Simulation summary

As measured, CuBe (Pm-3m) has a = 2.702 Å (γ, B2). Within DFT-r2SCAN, CuBe in Pm-3m, #221 is found to have a lattice parameter along the a axis of 2.672 Å.

Within DFT (LDA), a perovskite BaZrO3 supercell of 8 formula units with 1 Zr replaced by In and 1 H added interstitially (lowest arrangement found, stress-free, space group Pm, pseudocubic axes a ≤ b ≤ c) (remark: not checked against measurements) is found to have a unit-cell edge length a of 4.127 Å, a unit-cell edge length b of 4.159 Å, a lattice constant c of 4.178 Å, a V/Z of 71.71 Å³, an average cation–anion–cation bond angle between linked octahedra of 169.8 deg and a max. cell-angle deviation from 90° of 0.4 deg.

Within DFT-HSE06, In and La co-doped wurtzite AlN (16.7% and 16.7% of cation sites, respectively) (stress-free, one quasi-random Al32In8La8N48 cell) (remark: not checked against measurements) is found to have a unit-cell edge length a of 3.315 Å and a c of 5.298 Å.

zinc blende GaN with Ca on 25% of the cation sites and Sn on 25% of the cation sites (stress-free, one quasi-random Ga24Ca12Sn12N48 cell) was studied in r²SCAN+rVV10 (remark: not checked against measurements), where its unit-cell edge length a equals 4.786 Å.

TiO2 in the rutile structure with Ti partially replaced by Y and Mo (2 and 1, respectively, in 16 formula units) (lowest arrangement found, stress-free, space group P1, the ideal rutile cell's axes a ≤ b) was studied in DFT-PBEsol (remark: not checked against measurements; the rutile cell is partly reconstructed; the rutile cell can't hold a distortion that may lower it), where its unit-cell edge length a equals 4.638 Å, its unit-cell edge length b equals 4.663 Å, its lattice constant c equals 3.027 Å, its V/Z equals 32.73 Å³ and its max. cell-angle deviation from 90° equals 1.0 deg.

Within r²SCAN+rVV10, zinc blende GaN with Zn on 25% of the cation sites and W on 8.33% of the cation sites (stress-free, one quasi-random Ga32Zn12W4N48 cell) (remark: not checked against measurements) is found to have a unit-cell edge length a of 4.538 Å.

B1-phase AlN with Li occupying 8.33% and Ta occupying 8.33% of cation sites (stress-free, one quasi-random Al40Li4Ta4N48 cell) was studied in DFT-r2SCAN (remark: not checked against measurements), where its unit-cell edge length a equals 4.095 Å.

Within DFT-r2SCAN, rock salt Zn0.67Mg0.33O with Sc on 4.17% of the cation sites and compensating vacancies on 2.08% of the cation sites (stress-free, one quasi-random Zn29Mg16Sc2O48 cell) (remark: not checked against measurements) is found to have a unit-cell edge length a of 4.255 Å.

vacancy-compensated Ge-doped zinc-blende ZnO (Ge on 2.08% and vacancies on 2.08% of cation sites) (stress-free, one quasi-random Zn46GeO48 cell) was studied in DFT (LDA) (remark: not checked against measurements), where its unit-cell edge length a equals 4.491 Å.

Within DFT-PBEsol, (Ca, Ge) co-doped layered hexagonal GaN with 12.5% Ca and 12.5% Ge on the cation sites, layers held flat (stress-free, one quasi-random Ga36Ca6Ge6N48 cell) (remark: not checked against measurements) is found to have a unit-cell edge length a of 3.406 Å and a c of 4.630 Å.

Within DFT-PBEsol, rock-salt MgO with 2 Al in place of Mg and 2 N in place of O in a 16 f.u. cell (lowest arrangement found, stress-free, space group Fmmm, pseudocubic axes a ≤ b ≤ c) (remark: not checked against measurements) is found to have a unit-cell edge length a of 4.198 Å, a unit-cell edge length b of 4.198 Å, a lattice constant c of 4.199 Å, a V/Z of 18.50 Å³ and a max. cell-angle deviation from 90° of 0.2 deg.

layered hexagonal (held flat) GaN with Zn on 8.33% of the cation sites and Sn on 8.33% of the cation sites (stress-free, one quasi-random Ga40Zn4Sn4N48 cell) was studied in DFT-r2SCAN (remark: not checked against measurements), where its unit-cell edge length a equals 3.335 Å and its c equals 4.796 Å.

(Nb, N) co-substituted perovskite BaZrO3 (1 Nb on Zr sites and 1 N on O sites per 8 formula units) (lowest arrangement found, stress-free, space group P4, pseudocubic axes a ≤ b ≤ c) was studied in r²SCAN+rVV10 (remark: not checked against measurements), where its unit-cell edge length a equals 4.178 Å, its unit-cell edge length b equals 4.178 Å, its lattice constant c equals 4.202 Å, its V/Z equals 73.36 Å³ and its average cation–anion–cation bond angle between linked octahedra equals 177.2 deg.

rock salt AlN with Be on 16.7% of the cation sites and Ge on 16.7% of the cation sites (stress-free, one quasi-random Al32Be8Ge8N48 cell) was studied in DFT-PBEsol (remark: not checked against measurements), where its unit-cell edge length a equals 4.043 Å.

Within r²SCAN+rVV10, h-BN-like bulk Zn0.67Mg0.33O (layers kept flat) with 8.33% of the cations replaced by Li and 4.17% of the O atoms removed for charge compensation (stress-free, one quasi-random Zn28Mg16Li4O46 cell) (remark: not checked against measurements) is found to have a unit-cell edge length a of 3.450 Å and a c of 4.305 Å.

Within DFT-r2SCAN, Ti-doped polar orthorhombic Hf0.5Zr0.5O2 (Pca2₁) with Ti on 12.5% of cation sites ((001) film at -2% biaxial strain, one quasi-random Hf14Zr14Ti4O64 cell) (remark: not checked against measurements) is found to have a unit-cell edge length a of 5.161 Å, a cell parameter b of 4.909 Å and a c of 5.106 Å.